PdPaBr6 (space group C2/m) by r2SCAN+rVV10 → mean energy of the filled bromine 4p states measured from the valence band edge -2.94 eV
K3Ba2PaSe6 (space group C2/m) by r2SCAN+rVV10 → mean energy of the filled protactinium 5f states measured from the valence band edge -0.66 eV, Se 4p orbital occupancy per atom 5.0, mean energy of the filled selenium 4p states measured from the valence band edge -1.06 eV
AgHgPaBr6 (space group P-31c) by r2SCAN+rVV10 → mean energy of the filled protactinium 5f states measured from the valence band edge -2.07 eV, Br 4p orbital occupancy per atom 5.2, mean energy of the filled bromine 4p states measured from the valence band edge -2.67 eV
Ge4SeS3 (space group Pm) by r2SCAN+rVV10 → mean energy of the filled sulfur 3p states measured from the valence band edge -3.68 eV
PbCu2GeS4 (space group I-42m) by DFT (r2SCAN) → mean energy of the filled germanium 4s states measured from the valence band edge -10.99 eV, Ge 4p orbital occupancy per atom 2.2, S 3p orbital occupancy per atom 4.7, mean energy of the filled sulfur 3p states measured from the valence band edge -3.92 eV
Cs2RbAlAs2 (space group Ibam) by r2SCAN+rVV10 → mean energy of the filled arsenic 4s states measured from the valence band edge -9.66 eV, As 4p orbital occupancy per atom 4.4, mean energy of the filled arsenic 4p states measured from the valence band edge -1.41 eV
AcAgS2 (space group P2_1/c) by DFT (r2SCAN) → mean energy of the filled sulfur 3p states measured from the valence band edge -2.17 eV
CdNpBr6 (space group C2/m) by r2SCAN+rVV10 → mean energy of the filled bromine 4p states measured from the valence band edge -1.68 eV
Tl6CdI2Br6 (space group Fm-3m) by r2SCAN+rVV10 → mean energy of the filled iodine 5p states measured from the valence band edge -1.94 eV, Br 4p orbital occupancy per atom 5.5, mean energy of the filled bromine 4p states measured from the valence band edge -1.99 eV
Tl2Hg2PtBr8 (space group C2/m) by r2SCAN+rVV10 → mean energy of the filled platinum 5d states measured from the valence band edge -1.54 eV, Br 4p orbital occupancy per atom 5.4, mean energy of the filled bromine 4p states measured from the valence band edge -2.51 eV
KTlCdCl4 (space group P2_1/m) by r2SCAN+rVV10 → mean energy of the filled cadmium 4d states measured from the valence band edge -6.85 eV, Cl 3p orbital occupancy per atom 5.6, mean energy of the filled chlorine 3p states measured from the valence band edge -1.39 eV
LuCuSeS (space group P3m1) by DFT (r2SCAN) → mean energy of the filled selenium 4p states measured from the valence band edge -3.89 eV, S 3p orbital occupancy per atom 4.8, mean energy of the filled sulfur 3p states measured from the valence band edge -3.52 eV
K2TlI3 (space group Immm) by r2SCAN+rVV10 → mean energy of the filled iodine 5p states measured from the valence band edge -1.26 eV
Cs2Ce2MgSe6 (space group C2/m) by r2SCAN+rVV10 → mean energy of the filled selenium 4p states measured from the valence band edge -1.06 eV
CsRb2AlBi2 (space group Ibam) by r2SCAN+rVV10 → mean energy of the filled bismuth 6s states measured from the valence band edge -10.02 eV, Bi 6p orbital occupancy per atom 4.2, mean energy of the filled bismuth 6p states measured from the valence band edge -1.27 eV
BaLa2FeS5 (space group I4/mcm) by DFT (r2SCAN) → mean energy of the filled iron 3d states measured from the valence band edge -3.74 eV, S 3p orbital occupancy per atom 4.8, mean energy of the filled sulfur 3p states measured from the valence band edge -3.38 eV
AgGaCl5 (space group C2/c) by r2SCAN+rVV10 → mean energy of the filled chlorine 3p states measured from the valence band edge -2.14 eV
Cu2PuCl6 (space group P2_1/c) by r2SCAN+U+rVV10 → mean energy of the filled chlorine 3p states measured from the valence band edge -2.95 eV
SrPmAgTe3 (space group P2_1/m) by r2SCAN+rVV10 → mean energy of the filled tellurium 5p states measured from the valence band edge -2.15 eV
CsBa2YI8 (space group P2/m) by r2SCAN+rVV10 → mean energy of the filled iodine 5p states measured from the valence band edge -1.37 eV
Tl2CdSnBr6 (space group R3) by r2SCAN+rVV10 → mean energy of the filled tin 5s states measured from the valence band edge -4.99 eV, Sn 5p orbital occupancy per atom 1.4, Br 4p orbital occupancy per atom 5.5, mean energy of the filled bromine 4p states measured from the valence band edge -2.32 eV
Ag2SnCl4 (space group I41/amd) by r2SCAN+rVV10 → mean energy of the filled chlorine 3p states measured from the valence band edge -3.00 eV
BaLa2S4 (space group Cmcm) by r2SCAN+rVV10 → mean energy of the filled sulfur 3p states measured from the valence band edge -1.22 eV
Rb2NaTl3I6 (space group C2/m) by r2SCAN+rVV10 → mean energy of the filled iodine 5p states measured from the valence band edge -1.19 eV